First-principles data

ZrWSi in Pnma, orthorhombic; r²SCAN; mean Bader charge (Zr): 1.45 e; mean Bader charge (W): -0.25 e; mean Bader charge (Si): -1.21 e
MgHf2ZrIr4 in R-3m, rhombohedral; r²SCAN; states at Fermi level with spin-orbit coupling: 0.66 per eV per atom; cohesive energy with spin-orbit coupling: 6.49 eV/atom
K3NaRe2O9 in P63/mmc; HSE06; calculated band gap: 3.44 eV
Sc2CrGa3 in P6_3/mmc, hexagonal; r²SCAN; formation energy: -0.53 eV/atom
La2SnSi2 in Cmmm; r²SCAN; permittivity at 633 nm (ε1): -2.1; permittivity at 633 nm (ε2): 26
La2Rh3InAs4 in P-4m2, tetragonal; r²SCAN; unscreened plasma energy of free electrons: 3.43 eV; least unscreened plasma energy over polarisations: 2.37 eV; lowest plasmon: 15.88 eV; sunlight absorbed by an opaque piece: 48 %; daylight through a 10 nm film: 28 %; width of hyperbolic range: 0.00 eV
Ac3NpO7 in Cmcm, orthorhombic; r2SCAN+U; nearest neighbours (Np–O): 2.12 Å; nearest neighbours (Ac–O): 2.43 Å
Sr4(BO3)2(O2) in P-1, triclinic; r²SCAN; hole mass (at 5° from a): 9.8 m_e; hole mass (at 5° from c): 24 m_e
Cu5MgCl12 in C2/m, monoclinic; r2SCAN+U+rVV10; mean Bader basin volume (Cu): 10.8 Å³; mean Bader basin volume (Mg): 5.4 Å³; mean Bader basin volume (Cl): 26.8 Å³
YScAu6 in Pmm2, orthorhombic; r²SCAN; formation energy: -0.71 eV/atom
SmRh in Pm-3m, cubic; r²SCAN; reflectance (450 nm): 40 %; reflectance (550 nm): 42 %; reflectance (633 nm): 51 %; reflectance (650 nm): 52 %
Ni7Zn3 in C2/m, monoclinic; r²SCAN; resistivity times mean free path along worst axis: 13.9 ×10⁻¹⁶ Ω m²; spin polarisation of current: 55 %
Si3As4 in P-43m, cubic; r²SCAN; electron effective mass: 0.38 m_e
K2NpGeSe4 in P2/m, monoclinic; r2SCAN+rVV10 shifted to the HSE06 gap; refractive index at long wavelengths: 2.65; electronic permittivity: 7.01; refractive index at 589 nm: 2.97; birefringence at long wavelengths: 0.419; birefringence at 589 nm: 0.826; onset of direct absorption at 1 per μm: 1.46 eV
Fr2NpI6 in Fm-3m, cubic, recoil-free γ-ray resonance absorption by neptunium-237; r²SCAN; isomer shift against NpAl2 (Np): 2 mm/s
CrTiO4 in C2/m, monoclinic; HSE06; sizes of the largest moments within atomic spheres (Cr): 1.64 μB; sizes of the largest moments within atomic spheres (O): 0.14 μB
ScZrIrCu in F-43m, cubic; r²SCAN; nearest neighbours (Sc–Cu): 2.82 Å; nearest neighbours (Sc–Ir): 2.82 Å; nearest neighbours (Zr–Ir): 2.82 Å
Zr8NiCu3 in P4/mmm, tetragonal; r²SCAN; nearest neighbours (Zr–Ni): 2.79 Å; nearest neighbours (Zr–Cu): 2.85 Å
C12H20Ca2CuN6O22 in P-1, triclinic; r2SCAN+U+rVV10; magnetisation: 0.020 T
Ca2LaPd in Cmcm, orthorhombic; r²SCAN; electrons per atom (filled shells, La 5d): 2.5; band centre from the Fermi level (filled shells, La 5d): -1.32 eV; electrons per atom (filled shells, La 4f): 0.1; band centre from the Fermi level (filled shells, La 4f): -2.13 eV; electrons per atom (filled shells, Pd 4d): 9.4; band centre from the Fermi level (filled shells, Pd 4d): -3.40 eV
CuAu3F9 in C2221; r²SCAN; mean Bader charge (Cu): 1.49 e; mean Bader charge (Au): 1.28 e; mean Bader charge (F): -0.59 e
NaSnSbBr6 in P42nm; r2SCAN+rVV10; mean Bader basin volume (Na): 9.6 Å³; mean Bader basin volume (Sn): 23.3 Å³; mean Bader basin volume (Sb): 20.6 Å³; mean Bader basin volume (Br): 41.1 Å³
K3AsO3Se in P2_1/m, monoclinic; r²SCAN; electrons per atom (filled shells, K 3p): 6.0; band centre from the valence band top (filled shells, K 3p): -12.41 eV; electrons per atom (filled shells, As 4s): 0.7; band centre from the valence band top (filled shells, As 4s): -8.29 eV; electrons per atom (filled shells, As 4p): 1.5; band centre from the valence band top (filled shells, As 4p): -4.37 eV
C8H6AgN3O2 in P2_1/c, monoclinic; r2SCAN+rVV10; electron mass within layers: 3.6 m_e; electron density of states mass: 4.9 m_e; effective density of conduction states at 300 K: 2.7e+20 per cm³; distance to the next conduction band: 0.00 eV; hole mass: 11 m_e; hole mass within layers: 7.5 m_e
Mg3Ni8Sn in R3m, rhombohedral; r²SCAN; formation energy: -0.13 eV/atom
CsVSbI6 in P312; HSE06; calculated least direct gap: 2.95 eV; calculated band gap with spin-orbit coupling: 2.60 eV
Mn2GeS4 in Fd-3m, cubic; r²SCAN; nearest neighbours (Ge–S): 2.27 Å; nearest neighbours (Mn–S): 2.55 Å
SrMgRu2O8 in P-3m1, trigonal; HSE06; calculated band gap: 2.42 eV
RbNaIn4 in P6/mmm, hexagonal; r²SCAN; mean Bader basin volume (Rb): 31.9 Å³; mean Bader basin volume (Na): 9.8 Å³; mean Bader basin volume (In): 37.8 Å³
Cu5Ga3 in Cmmm, orthorhombic; r²SCAN; unscreened plasma energy of free electrons: 8.21 eV; least unscreened plasma energy over polarisations: 7.87 eV; lowest plasmon: 15.51 eV; plasmonic quality −ε1/ε2 at 633 nm: 1.2; sunlight absorbed by an opaque piece: 22 %; daylight through a 10 nm film: 25 %
ScNb2Fe9 in R-3m, rhombohedral; r²SCAN; electrons per atom (filled shells, Sc 3d): 1.9; band centre from the Fermi level (filled shells, Sc 3d): -2.03 eV; electrons per atom (filled shells, Nb 4d): 4.3; band centre from the Fermi level (filled shells, Nb 4d): -2.61 eV; electrons per atom (filled shells, Fe 3d): 6.8; band centre from the Fermi level (filled shells, Fe 3d): -2.53 eV
La2Y2Ge2O in I4/mmm, tetragonal; r²SCAN; magnetisation: 0.10 T; spin polarisation at Fermi level: 47 %